Calculated properties

compound; symmetry; case; theory; remark; result
splitting in aqueous solution, by the F⁻ anion with the NH4⁺ cation, of the Si–N bond in the Si(NH2)F2-NHSiH3 cluster used to model silicon nitride; -; 3 additional explicit water molecules, 1 M preassociated etchant, associative pathway; B3LYP-D4/C-PCM; "this method missed its lab check; probably overstates the barrier, as another protonated group would leave first; ωB97M-V's Si-N barriers are far below those from measured etch rates"; Gibbs energy rise at 25 °C (between the two points that set ωB97M-V's barrier) 29.4 kJ/mol
the gas-phase ligand exchange SiBr4 + GeH4 → SiHBr3 + GeH3Br; -; -; CCSD(T)//ωB97X-D3(BJ); "not checked against measurements; its basis overbinds saddles with such heavy atoms, so the barrier is probably too low"; activation enthalpy at 298 K (from separated reactants, singlet path) 196.2 kJ/mol
a-SiO2 (4.1 OH/nm²); -; "reaction O-H* + O-Pd(acac)* → (O)2Pd* + Hacac (later ligand exchange; following O-H* + Pd(acac)2 → O-Pd(acac)* + Hacac; the grafted Pd is bonded to one O and one OH of the surface), periodic cell with a 1.45 nm² cross section"; HSE06-D3(BJ)//r2SCAN+rVV10; "not checked against measurements; may be largely strain; one patch of a glass that a learned potential made"; desorption energy of the gaseous product 2.67 eV
bare Mo(110); -; "band of the in-plane vibration of H bonded to three Mo (mixed with the up-and-down vibration of H bonded to three Mo; 2 modes per cell) at the reacting site before the step SiH3* → SiH2* + H* (earlier: SiH4 dissociates at its bond to H), 1.1 nm² cell"; PBEsol; not checked against measurements; infrared intensity (per cell, field normal to the surface) 0.1 km/mol
hydroxylated (001) surface of anatase TiO2 with 4.7 terminal OH groups per nm²; -; "C atom (bonded to 3 H and C; C-C 1.49 Å) of intact adsorbed acetylacetone (enol), coverage 0.78 × 10¹⁴ cm⁻²"; r2SCAN ΔSCF on r2SCAN+rVV10 geometries; "not checked against measurements; the real surface's full reconstruction is left out"; "core-level C 1s binding-energy shift (relative to C bonded to 3 H and C in gaseous Hacac, 1.50 Å from its heavy neighbour) -0.43 eV; initial-state part of the C 1s shift (relative to C bonded to 3 H and C in gaseous Hacac, 1.50 Å from its heavy neighbour) 0.77 eV; final-state (screening) part of the C 1s shift (relative to C bonded to 3 H and C in gaseous Hacac, 1.50 Å from its heavy neighbour) -1.20 eV"
dissociative electron attachment to TiCl3N(SiMe3)2 in the gas phase yielding neutral TiCl3 and the N(SiMe3)2⁻ anion; -; hmds: bis(trimethylsilyl)amido; r2SCAN-D4//ωB97X-D3(BJ); not checked against measurements; thermochemical threshold energy at 0 K 1.33 eV
m-ZrO2; -; N_O–Al_Zr pair, charge +3, spin 1/2, on the O site with 3 Zr at a mean 2.09 Å, about C1 symmetry, nucleus: O with 1 N at 1.30 Å and 2 Zr at 2.18 to 2.40 Å, 1.3 Å from the atom with the most spin; PBEsol on HSE06 geometries; -; "isotropic ¹⁷O hyperfine coupling a -10.6 MHz; axial ¹⁷O hyperfine coupling b (A∥ = a + 2b) -39.8 MHz; quadrupole coupling eQVzz/h of ¹⁷O -10.8 MHz; net spin on the atom (in its Voronoi cell) 0.238 electrons"
the aqueous reaction CH3C(O)OOH + GeH(GeH3)(SiH3)2 → CH3COOH + Ge(OH)(GeH3)(SiH3)2; -; undissociated molecules at 1 mol/L in pure water, no explicit solvent; ωB97M-V/C-PCM//B3LYP-D4; checked against only a few measurements; Gibbs energy of reaction at 25 °C -338.3 kJ/mol
gas-phase dissociative ionization e⁻ + BMe3(NHMe2) → BMe2(NHMe2) + CH3⁺ + 2 e⁻; -; -; ωB97M-V//ωB97X-D3(BJ); not checked against measurements; thermochemical threshold energy at 0 K 13.91 eV
wurtzite AlN alloyed with Mg and Ti at 16.7% and 16.7% of the cation sites, respectively; -; (0001) film under +2% biaxial strain, one quasirandom Al32Mg8Ti8N48 supercell, lowest of the unconstrained polarization-reversal paths found, 48 f.u. reversed; PBEsol; not checked against measurements; switching barrier 57.3 meV per formula unit
the gas-phase dissociative electron attachment e⁻ + Si(NCO)4 → Si(NCO)3 + NCO⁻; -; -; CCSD(T)//ωB97X-D3(BJ); not checked against measurements; thermochemical threshold energy at 0 K 1.80 eV
aqueous conversion of [Pb(SO4)(OH)(H2O)]⁻ (distorted trigonal pyramidal, singlet, ligand bound by 1 sulfuryl O) to [Pb(SO4)(OH)]⁻ (trigonal pyramidal, singlet, ligand bound by 2 sulfuryl O); -; "balanced by liquid water; ligand, in any protonation state: sulfate"; ωB97M-V/SMD//B3LYP-D4 with no outer waters; not checked against measurements; standard Gibbs energy change at 25 °C -5.4 kJ/mol
Al diffusion along the coincidence interface of Cu(111) with Al-terminated α-Al2O3(0001); -; near-coincidence 13:4 cell, rotated through 13.9°, Al2O3 layer under -4.2% and -4.2% in-plane strain; PBEsol; "the same calculation in r2SCAN missed its lab check; an idealized interface; the cell's two interfaces act on each other across the thin layer"; "migration barrier of the Al interstitial or interstitialcy (along [-101]) 1.62 eV; migration barrier of the Al interstitial or interstitialcy (along [1-21]) 1.62 eV"
aqueous-phase OH⁻ attack cleaving the Zr–N linkage of the ZrF3-NH2 cluster representing an oxidized zirconium nitride surface; -; hydrolytic pathway, 1 M etchant, 3 added explicit waters; PBE0-D3(BJ)/SMD//B3LYP-D4; "this method missed its lab check; includes the metal's uptake of water; the metal may hold too few waters"; "Gibbs energy of the reactant complex relative to the separated reactants (25 °C) -170.4 kJ/mol; Gibbs energy of the transition state relative to the separated reactants (Zr-N breaks, 25 °C) -126.3 kJ/mol; Gibbs energy of the product complex relative to the separated reactants (25 °C) -161.3 kJ/mol"
bare (001) surface of C54-TiSi2; -; "surface Ti atom (bonded to 8 Si, and to N of the adsorbate; 0.1 Å above the adsorbate-free surface's top heavy atom) beside intact adsorbed W(NtBu)2(NMe2)2, coverage 0.64 × 10¹⁴ cm⁻²"; r2SCAN ΔSCF on r2SCAN+rVV10 geometries; "its lab check passed, but had no case like this; the thin slab distorts; the surface is metastable, as it has a lower form; partly dissociated, with a bond stretched by over 18%; a bond of the surface opens"; "core-level Ti 2p3/2 binding-energy shift (relative to the substrate's own line) 0.74 eV; initial-state part of the Ti 2p3/2 shift (relative to the substrate's own line) 0.98 eV; final-state (screening) part of the Ti 2p3/2 shift (relative to the substrate's own line) -0.24 eV"
the aqueous oxidation of the Si-Si bond of SiH2F-SiH3 (a cluster model of silicon) by H2O2 with HF; -; 3 further explicit waters, etchant at 1 mol/L, its parts already together, one-step oxidation; ωB97M-V/C-PCM//B3LYP-D4; this method missed its lab check; "Gibbs energy of the reactant complex relative to the separated reactants (25 °C) 23.8 kJ/mol; Gibbs energy of the transition state relative to the separated reactants (3 Si-O bonds form, Si-Si breaks, O-O breaks and 4 H transfers, 25 °C) 84.6 kJ/mol; Gibbs energy of the product complex relative to the separated reactants (25 °C) -515.6 kJ/mol"
(K,Nb)-substituted perovskite CaTiO3 with 2 K_Ca and 2 Nb_Ti in a 8-f.u. cell; -; one SQS supercell, lattice and ions fully relaxed; r2SCAN+rVV10; "not checked against measurements; the perovskite cell's tilts and polarity may come from its cation order"; energy relative to 0.75 perovskite CaTiO3 + 0.25 perovskite KNbO3 112.2 meV per formula unit
amorphous In-Ga-Zn-O (In:Ga:Zn = 1:3:6); -; O atom (neighbours Ga at 1.82 Å (which has 4 O), Ga at 1.84 Å (4 O), Zn at 1.97 Å (4 O)), no defects, quench #6, broadening = 1 eV, energy calibrated to expt. ZnO peak; LAK with a full core hole on r2SCAN geometries; "such values missed their lab check; a learned potential made the glass"; "onset of the O K-edge absorption (where the cross-section reaches 0.25 Mb) 532.92 eV; centroid of the O K-edge absorption (over 528 to 548 eV) 538.62 eV; peak energy of the O K-edge absorption (1st of 2 peaks) 537.6 eV; peak energy of the O K-edge absorption (2nd of 2 peaks) 544.3 eV"
W(110)–amorphous SiO2–W(110) junction with O added at an areal density of 1.8 nm⁻²; -; "added Al atom (bonded to 4 O at 1.72 to 1.83 Å; 3.0 Å into the amorphous SiO2 from the electrode's outer plane) at Al on Si's site (3.0 Å into the amorphous SiO2 from the electrode's outer plane) in a stack"; r2SCAN ΔSCF; "atoms' shifts narrowly missed their lab check; one small model of the interface; the stack has a lower, rebuilt form; includes a wider rearrangement of the stack; the oxide's binding energies are probably too high"; core-level Al 2p binding energy (from the Fermi level, calibrated to one measured line) 74.94 eV
amorphous Ga-Zn oxide (Ga:Zn = 1:5); -; O atom (neighbours Ga at 1.81 Å (which has 4 O), Zn at 1.90 Å (4 O), Zn at 1.92 Å (4 O)), defect-free, quenched sample 6, 1 eV broadening, energy scale calibrated to ZnO's measured peak; LAK with a full core hole on r2SCAN geometries; "not checked against measurements; a learned potential made the glass"; "peak cross-section of the O K-edge absorption (1st of 3 peaks) 1.03 Mb; peak cross-section of the O K-edge absorption (2nd of 3 peaks) 1.03 Mb; peak cross-section of the O K-edge absorption (3rd of 3 peaks) 0.42 Mb"
amorphous In-Ga mixed oxide with a molar In-to-Ga ratio of 2:1; -; "O atom (bonded to 2 In and 1 Ga; 3.04 Å from the defect) at an O vacancy holding one H (charge -1; as H on metal; the missing O was bonded to 2 In and 2 Ga; nearest metals In at 1.9 Å, Ga at 1.9 Å, Ga at 2.1 Å, In at 2.6 Å and Ga at 3.5 Å)"; LAK on r2SCAN geometries; "such values missed their lab check; a learned potential made the glass; metals trap two of the electrons, and in HSE06 such forms are almost never as stable as charge +1"; quadrupole coupling C_Q of ¹⁷O 4.43 MHz
amorphous In-Ga-Zn-O (In:Ga:Zn = 2:1:2); -; "O atom (of a hydroxyl; neighbours Zn at 1.95 Å (which has 4 O), Zn at 1.99 Å (4 O), Zn at 2.10 Å (4 O); H at 1.023 and 2.28 Å; 1.02 Å from the defect) at two interstitial H from a split H2 (charge 0; as one H on metal and a hydroxyl; the metals nearest to either H are In at 1.9 Å, Zn at 2.4 Å, Zn at 2.4 Å, Zn at 2.5 Å and Zn at 2.5 Å)"; LAK ΔSCF on r2SCAN geometries; a learned potential made the glass; core-level O 1s binding-energy shift (relative to its element's mean in the defect-free film) 1.44 eV
amorphous InGaZnO4 (cooled at 270 K/ps); -; "O atom (bonded to 4 Zn; 2.90 Å from the defect) at an O vacancy (charge +2; the missing O was bonded to 1 In, 1 Ga and 1 Zn; nearest metals Zn at 1.9 Å, In at 2.2 Å, Zn at 2.5 Å, Ga at 3.1 Å and Zn at 3.4 Å)"; HSE06 on r2SCAN geometries; "such values missed their lab check; a learned potential made the glass; includes a lasting rearrangement of the glass"; quadrupole coupling C_Q of ¹⁷O 2.44 MHz
cubic C; Fd-3m; Si_C–B_C pair, charge 0, spin 1/2, about C3v symmetry, nucleus: Si with 3 C at 1.73 Å and 1 B at 1.83 Å, part of the defect, 1.83 Å from the atom with the most spin; PBEsol on HSE06 geometries; -; net spin on the atom (in its Voronoi cell) 0.159 electrons
Ga2O3 with an amorphous structure; -; "O atom (neighbours Ga at 1.88 Å (which has 4 O), Ga at 1.89 Å (4 O), Ga at 2.09 Å (4 O); 2.35 Å from the defect) at an O vacancy with one H 2.5 Å away (charge 0; as H on metal; the missing O was bonded to 3 Ga; the metals nearest to the vacant site are Ga at 1.8 Å, Ga at 1.8 Å, Ga at 2.5 Å, Ga at 3.1 Å and Ga at 3.4 Å)"; LAK on r2SCAN geometries; "a learned potential made the glass; this form is never the stable one in HSE06"; "net s spin on the atom (in its PAW sphere) 0.009 electrons; net p spin on the atom (in its PAW sphere) 0.053 electrons"
GaAs (001) (beta2(2x4) reconstruction, otherwise clean); -; "reaction Ga(C2H5)2* → GaC2H5* + H* + C2H4(g) (β-hydride elimination; the group's β H atom goes to a surface As atom that is two bonds from its site) at a threefold atom at the trench's edge and the dimer atom that it bears (Ga-H and As-Ga(C2H5)2), 2.55 nm² slab cell"; transition-state theory on HSE06-D3(BJ)//r2SCAN+rVV10; not checked against measurements; "log10 of the rate constant of crossing the barrier in s⁻¹ (from the start of the path, 400 °C) -4.3; log10 of the rate constant of crossing the barrier in s⁻¹ (from the start of the path, 550 °C) -1.1; log10 of the rate constant of crossing the barrier in s⁻¹ (from the start of the path, 700 °C) 1.1"
gas-phase reaction Sc(MeCp)3 + NH3 → Sc(MeCp)2(NH2) + MeCpH; -; -; ωB97M(2)//PBE0-D3(BJ); not checked against measurements; reaction enthalpy at 298 K 17.2 kJ/mol
isolated Sb adatom at the B-type step (triangular microfacet) on Rh(111); -; -; transition-state theory on r2SCAN+rVV10 with PBEsol's prefactor; "this method missed its lab check on barriers; the slab's magnetism may be an artefact"; "rate per path of hopping along the step's foot (25 °C) 60 s⁻¹; rate per path of hopping along the step's foot (100 °C) 7600 s⁻¹; rate per path of hopping along the step's foot (250 °C) 1.9e+06 s⁻¹; rate per path of hopping along the step's foot (400 °C) 4e+07 s⁻¹"
[Bi(CH3N5)2(OH)2(H2O)]+ (solvent: water); -; "roughly square pyramidal, singlet, ligand bound by 2 ring N, protonated at ring N ×2; ligand, in any protonation state: 5-aminotetrazolate"; B3LYP-D4/C-PCM with no outer waters; -; "bond length from Bi to the ligand's ring N 2.518 Å; shortest bond length from Bi to hydroxide 2.146 Å; longest bond length from Bi to hydroxide 2.170 Å; bond length from Bi to water 2.770 Å"
dipolar dissociation (DD) channel e⁻ + MoO2Cl2(OH2) → O⁻ + [MoOCl2(OH2)]⁺ + e⁻ (gas phase); -; -; CCSD(T)//ωB97X-D3(BJ); "not checked against measurements; some of this molecule's thresholds have a large triples correction"; thermochemical threshold energy at 0 K 12.39 eV
amorphous SiOCN with 11 at.% H (Si40O40N18C10H14 model); -; reaction Si-N + HBr → Si-Br + H-N of one molecule with one Si-N bond, at a representative 1.78 Å Si–N bond, attacked Si coordinated by 1 O, 2 N and 1 C, leaving N by 3 Si at 109° and 126° to the bond; rev-vdW-DF2 on r2SCAN+rVV10 geometries; "not checked against measurements; the glass is a bond-switching model"; energy of the molecule beside the bond before it reacts (relative to the free gas and the empty glass) -0.59 eV
dissociation of [Sr(C6H5O7)(H2O)5]⁻ into [Sr(C6H5O7)(OH)(H2O)4]²⁻ and H⁺ in water; -; ligand, in any protonation state: citrate; PBE0-D3(BJ)/SMD//B3LYP-D4 with no outer waters and a literature proton hydration energy; "the same calculation in ωB97M-V/SMD missed its lab check; the method's mean absolute error on like measurements is 4.1 log units"; pKa at 25 °C 19.4